Computed values

hydroxylated alpha-Al₂O₃ (0001) surface with 15.3 bridging OH groups per square nanometre, reaction O-H* + Hf(NEtMe)4 → O-Hf(NEtMe)3* + HNEtMe (first ligand exchange), slab model with a 1.37 nm² lateral cell | RPBE//r²SCAN+rVV10 (remark: r2SCAN+rVV10 missed its lab check on barriers) | activation barrier (from the adsorbed state): 0.46 eV | transition-state energy (relative to the separated reactants): 2.10 eV | reverse barrier (from the adsorbed products): 0.04 eV
Sb atom inserted into amorphous Si₂N₂O, q = 0, cell-to-cell mean | r²SCAN (remark: a learned potential made the glass) | Bader charge of Sb (at the transition state of migration): 0.57 e | net spin moment (at the transition state of migration): 1 μB | distance from Sb to its nearest atom (at the transition state of migration): 2.02 Å | strain energy of the glass (at the transition state of migration): 5.30 eV
amorphous SiO₂ surface with an OH density of 4.1 nm⁻², reaction [C4H7O2]* + Mo(CO)6 → [C4H7O2]Mo(CO)5* + CO at a full inhibitor layer of butanoic acid (bound by nPrCOOH + OH* → C4H7O2* + H2O; 3.4 per nm²), less one molecule per cell,, 1.45 nm² of surface per supercell | ωB97M-V//r²SCAN+rVV10 (remark: not checked against measurements; one patch of a glass that a learned potential made; the slab has a lower form) | reaction energy (from the separated reactants to the adsorbed products): 0.23 eV | reaction energy (from the separated reactants to the separated products): 0.25 eV
(Y, Ta) co-doped CaTiO₃ perovskite (1 Y and 1 Ta on Ti sites per 8 f.u.), lowest-energy configuration found, zero stress, space group P1, pseudocubic axes with a ≤ b ≤ c | r²SCAN+rVV10 (remark: this method missed its lab check; the cell is polar, so this may be a frozen ferroelectric's response) | soft-mode frequency along a: 92 cm-1 | soft-mode frequency along b: 53 cm-1 | soft-mode frequency along c: 81 cm-1 | soft-mode share of the ionic permittivity along a: 0.21 | soft-mode share of the ionic permittivity along b: 0.72 | soft-mode share of the ionic permittivity along c: 0.25
GaN(0001), with three F for every four top Ga atoms, reaction Ga* + F* + CH4(g) → Ga(CH3)* + HF(g) at a top Ga atom (originally bonded to 3 N and 3 F), 1.40 nm² cell | ωB97M-V//r²SCAN+rVV10 (remark: not checked against measurements; the polar slab has an unscreened field) | reaction energy of the ligand's uptake: 0.94 eV
aqueous conversion of [Co(C6H5N3)(H2O)5]³⁺ (octahedral, singlet, ligand bound by 1 ring N, protonated at ring N) to [Co(C6H5N3)(H2O)5]³⁺ (octahedral, quintet, ligand bound by 1 ring N, protonated at ring N), ligand, in any protonation state: benzotriazole | LC-ωPBE-D3(BJ)/SMD//B3LYP-D4 with no outer waters (remark: not checked against measurements) | standard Gibbs energy change at 25 °C: 16.5 kJ/mol
amorphous In-Ga-Zn-O (In:Ga:Zn = 1:1:4), O atom (bonded to 2 Ga and 2 Zn; 3.32 Å from the defect) at an O vacancy (charge 0; the missing O was bonded to 1 In, 1 Ga and 2 Zn; nearest metals Ga at 1.6 Å, Zn at 1.7 Å, In at 2.4 Å, Zn at 2.6 Å and Zn at 3.3 Å) | HSE06 on r²SCAN geometries (remark: such values missed their lab check; a learned potential made the glass) | quadrupole coupling C_Q of ¹⁷O: 4.34 MHz
zinc-blende GaP (F-43m), Ge on P's site, charge -1 | GGA-PBEsol | on-site force constant of Ge (in any direction): 13.0 eV/Å²
In-substituted Al₀.₈₃Sc₀.₁₇N in the rocksalt structure (In cation-site fraction 12.5%), fully relaxed, single Al₃₄Sc₈In₆N₄₈ SQS | r²SCAN (remark: the same calculation in HSE06 missed its lab check) | theoretical band gap (counting any defect levels): 2.65 eV
rock-salt MgO with 6 Be for Mg in 16 formula units, lowest arrangement found, stress-free, space group P1, pseudocubic axes a ≤ b ≤ c | DFT-LDA (remark: not checked against measurements; the rock-salt cell is probably only metastable; the rock-salt cell is far from its ideal form) | lattice constant a: 4.157 Å | lattice constant b: 4.165 Å | lattice constant c: 4.324 Å | volume per formula unit: 18.55 Å³ | largest deviation of a cell angle from 90°: 7.6 degrees
P21/c monoclinic phase of HfO₂ with Gd dopants at 6.25% of cation sites and charge-neutralizing O vacancies at 1.56% of sites, coherent with the (111) plane of the polar phase at +3% biaxial strain, in its own most stable orientation, one SQS supercell (Hf₃₀Gd₂O₆₃) | DFT-LDA (remark: not checked against measurements) | shortest edge of the pseudocubic cell: 4.945 Å | middle edge of the pseudocubic cell: 5.101 Å | longest edge of the pseudocubic cell: 5.292 Å
cleavage of hydrogen from surface-bound CH₂CH, with CH₂C and H both staying adsorbed, on Mo₃Si(110) terminated by silicon | optB88-vdW//rev-vdW-DF2 (remark: not checked against measurements) | reaction energy (each species adsorbed separately): 0.35 eV
amorphous Si₃N₄, surface groups: 4.3 NH₂/nm² + 4.3 NH/nm², reaction N-H* + HfCp(NMe2)3 → N-Hf(C5H5)(NMe2)2* + HNMe2 (HfCp(NMe2)3 = (cyclopentadienyl)tris(dimethylamido)hafnium) at a full inhibitor layer of acetylacetone (enol) (bound by Hacac + NH2* → C5H7O2* + NH3; 3.4 per nm²), less one molecule per cell,, 1.16 nm² of surface per supercell | ωB97M-V//r²SCAN+rVV10 (remark: not checked against measurements; its edge-sharing tetrahedra may be unusually reactive; one patch of a glass that a learned potential made; the slab has a lower form) | reaction energy (from the separated reactants to the separated products): 0.37 eV
non-crystalline In-Zn oxide of metal composition In:Zn = 1:1, O atom (bonded to 2 In and 1 Zn; 2.74 Å from the defect) at an O vacancy holding two H (charge 0; as two H on metals; the missing O was bonded to 4 In; nearest metals In at 2.1 Å, In at 2.1 Å, In at 2.3 Å, In at 2.5 Å and In at 3.5 Å) | r²SCAN (remark: not checked against measurements; a learned potential made the glass; includes a lasting rearrangement of the glass; with the core hole its sign may differ) | initial-state O 1s binding-energy shift (relative to its element's mean in the defect-free film): -0.23 eV | initial-state O 1s binding-energy shift (relative to the same atom without the defect): 0.13 eV
the reaction SiH2F* → SiHF* + H* on Ni/Si-terminated NiSi(111) | RPBE//rev-vdW-DF2 | activation barrier from the adsorbed reactant: 0.50 eV
the gas-phase dissociative electron attachment e⁻ + TiCl4(NH3) → TiCl4⁻ + NH3 | PBE0-D3(BJ)//ωB97X-D3(BJ) (remark: not checked against measurements) | thermochemical threshold energy at 0 K: -2.17 eV
wurtzite AlN, point defect Al_N, charge 0, spin 1, about C3v symmetry, nucleus: N with 4 Al at 1.85 to 1.90 Å, 3.1 Å from the atom with the most spin, mean of 3 alike | r²SCAN on HSE06 geometries | quadrupole coupling eQVzz/h of ¹⁴N: -0.85 MHz | net spin on the atom (in its Voronoi cell): 0.016 electrons
Ti(NH₃)Cl₂ on N/Ti-terminated TiN(100) | rev-vdW-DF2 | shortest bond from adsorbate Ti to surface N: 1.94 Å | shortest bond from adsorbate Ti to surface Ti: 2.79 Å | shortest bond from adsorbate Cl to surface Ti: 2.60 Å | Ti-Cl bond length within the adsorbate: 2.35 Å | Ti-N bond length within the adsorbate: 2.26 Å | longest N-H bond length within the adsorbate: 1.03 Å
amorphous InGaZnO4, O atom (bonded to 1 In and 2 Ga; 3.49 Å from the defect) at an O vacancy holding one H (charge -1; as H on metal; the missing O was bonded to 1 In and 2 Zn; nearest metals Zn at 1.9 Å, In at 2.2 Å, Zn at 2.4 Å, Ga at 3.0 Å and Zn at 3.5 Å) | r²SCAN (remark: not checked against measurements; a learned potential made the glass; metals trap two of the electrons, and in HSE06 such forms are almost never as stable as charge +1; without the cell's charged background, about 0.2 eV higher per unit of positive charge; with the core hole its sign may differ) | initial-state O 1s binding-energy shift (relative to its element's mean in the defect-free film): -0.30 eV | initial-state O 1s binding-energy shift (relative to the same atom without the defect): -0.47 eV
the gas-phase reaction SiPh(OMe)3 → SiPh(OMe)2 + OMe | a collision-limit estimate on ωB97M-V//PBE0-D3(BJ) (remark: not checked against measurements) | log10 of an upper bound on the high-pressure rate constant in s⁻¹ (200 °C): -37.5 | log10 of an upper bound on the high-pressure rate constant in s⁻¹ (300 °C): -27.6 | log10 of an upper bound on the high-pressure rate constant in s⁻¹ (400 °C): -20.6
halite-structured GaN with a cation-site Mg occupancy of 2.08% and an anion-site O occupancy of 2.08%, fully relaxed, single Ga₄₇MgN₄₇O SQS | r²SCAN+rVV10 | volume per cation site: 18.67 Å³
amorphous In-Ga-Zn-O (In:Ga:Zn = 3:1:1), O atom (bonded to 4 In; 3.77 Å from the defect) at interstitial H (charge +1; as a hydroxyl; nearest metals Ga at 2.5 Å, Zn at 2.6 Å, In at 2.7 Å, In at 2.9 Å and In at 3.1 Å) | r²SCAN (remark: such values missed their lab check; a learned potential made the glass) | quadrupole coupling C_Q of ¹⁷O: -2.28 MHz | field-gradient asymmetry η: 0.49
clean Mo(110) surface, reaction C6H6 → C6H5* + H* (by C-H scission), 1.12 nm² of surface per supercell | r²SCAN+rVV10 (remark: not checked against measurements) | reaction energy (from the separated reactants to the adsorbed products): -2.82 eV
interstitial O near the interface of amorphous HfO2 on amorphous InGaZnO4, 1.4 Å into the amorphous InGaZnO4 from interface 1, bonded to 1 O at charge +2, bonded to 1 Ga + 3 Zn at charge -2 | HISS (remark: one site in one model; a metastable level in HSE06; includes a wider rearrangement of the stack; the defect moves or rebonds away from this site; not converged with the cell's size; the same calculation in HSE06 missed its lab check) | transition level above valence band of amorphous InGaZnO4 (+2/+1): 2.47 eV
N on O's site in amorphous In-Ga-Zn oxide (In:Ga:Zn = 1:1:2), at an O site originally bonded to Zn at 1.92 Å, Zn at 1.95 Å, In at 2.11 Å, Fermi level at the conduction band minimum, against ½N2 and ½O2 | HISS (remark: a learned potential made the glass; not checked against measurements, and a related check on crystals missed; a single hole may be bound too weakly; one site in one model) | formation energy (charge 0): 4.72 eV
β-Ga₂O₃ (#12), point defect Mn_Ga, most stable configuration of each charge state | HSE (remark: the supercell may bias an open shell's anisotropy; not checked against measurements) | change in formation energy at a hydrostatic volume change of -1.5% (charge +1, Fermi level at the valence band top): -52 meV | change in formation energy at a hydrostatic volume change of +1.5% (charge +1, Fermi level at the valence band top): 49 meV | change in formation energy at -2% biaxial strain in the (001) plane (charge +1, Fermi level at the valence band top): -122 meV | change in formation energy at +2% biaxial strain in the (001) plane (charge +1, Fermi level at the valence band top): 205 meV | change in formation energy at -1% strain under uniaxial stress along [100] (charge +1, Fermi level at the valence band top): -21 meV | change in formation energy at +1% strain under uniaxial stress along [100] (charge +1, Fermi level at the valence band top): 22 meV
M-phase (P21/c) Hf₀.₅Zr₀.₅O₂ (001) film with 2 layers of metal ions and vacuum on both sides, Hf/Zr in alternate layers, double-sided adsorption, 2 H₂O per side, cell area 27 Å² | one-shot HSE06 on r²SCAN+rVV10 orbitals and geometries (remark: not checked against measurements) | energy relative to the bulk monoclinic (P21/c) phase and free H2O at 0 K: 42.1 meV per cation | energy of the crystal that it was cut from relative to the bulk monoclinic (P21/c) phase: 0.1 meV per cation
4H-SiC (P63mc), Gd on C's site, on the 2a site with 4 Si neighbours at a mean 1.89 Å | r²SCAN | unpaired electrons outside 4f shells (charge +5): 0.0 | unpaired electrons outside 4f shells (charge +4): 1 | unpaired electrons outside 4f shells (charge +3): 0.0 | unpaired electrons outside 4f shells (charge +2): 1 | unpaired electrons outside 4f shells (charge +1): 0.0 | unpaired electrons outside 4f shells (charge 0): 1
O vacancy in the vicinity of the a-InGaZnO₄/a-SiO₂ interface (model no. 2), layer: amorphous SiO₂, distance from interface 2: 4.4 Å, bonded atoms: 2 Si | HSE (remark: one site in one model; shallow levels aren't counted) | stable charge with the Fermi level at the VBM of amorphous InGaZnO4: 2 e | stable charge with the Fermi level at the CBM of amorphous InGaZnO4: 0.00 e
isolated Sc⁰–Sn⁰ atom pair, classical trajectories on the repulsive branch of the lowest potential curve found, at the stated c.m. energy | scalar-relativistic ωB97M-V (remark: not checked against measurements) | momentum-transfer cross section (at 100 eV): 4.66 Å² | momentum-transfer cross section (at 300 eV): 2.76 Å² | momentum-transfer cross section (at 1000 eV): 1.43 Å² | momentum-transfer cross section (at 3000 eV): 0.722 Å²
ligand substitution in water ([Au(H₂O)₂]⁺ + NH₃ ⇄ [Au(NH₃)(H₂O)]⁺ + H₂O) | ωB97M-V/SMD//B3LYP-D4 with no outer waters (remark: this method missed its lab check; the method's mean absolute error on like measurements is 8.1 log units) | log10 of the binding constant at 25 °C: 15.0 | standard Gibbs energy of reaction at 25 °C: -85.8 kJ/mol
amorphous In-Ga-Zn-O (In:Ga:Zn = 2:1:1), Zn atom (bonded to 4 O at 1.94 to 2.07 Å), quenched sample no. 4, free of defects | LAK on r²SCAN geometries (remark: such values missed their lab check; a learned potential made the glass) | quadrupole coupling C_Q of ⁶⁷Zn: -20.0 MHz